{"formula": "HfCu2Zn3", "sg": "P63/mmc", "xc": "DFT (r2SCAN)", "average net Bader charge per Hf atom [e]": 1.61, "average net Bader charge per Cu atom [e]": -0.66, "average net Bader charge per Zn atom [e]": -0.09}
{"formula": "C₁₂H₁₀O₁₂Pb₃", "sg": "C2/c", "xc": "r²SCAN+rVV10", "formation enthalpy [eV/atom]": -0.8}
{"formula": "RuTlKO₄", "sg": "P1̄", "xc": "hybrid DFT (HSE06)", "theoretical VBM–CBM gap [eV]": 2.2}
{"formula": "Mo₈W", "sg": "I4/mmm", "xc": "DFT (r2SCAN)", "DOS at E_F with SOC [per eV per atom]": 0.56}